When Al on the Co site in cubic Laves phase Co2Ta (1/16 substitution) is calculated with OFR2 (remark: doubtful: it includes the strain energy of another functional's geometry), the substitutional energy is -0.79 eV.